DFT-LDA gives tetragonal BaTiO3 (space group P4mm) (+2% uniaxial strain along [100], other dimensions held) a theoretical smallest direct gap of 2.078 eV. As measured, unstrained BaTiO3 (tetragonal, P4mm) has a smallest direct gap of 3.13 eV (single crystal, 298 K, from k^2 extrapolation, optical absorption edge).
HSE predicts that a freestanding sheet of germanium phosphide (GeP) (ε_biax = +2.25% in plane) has a theoretical smallest direct gap of 2.469 eV.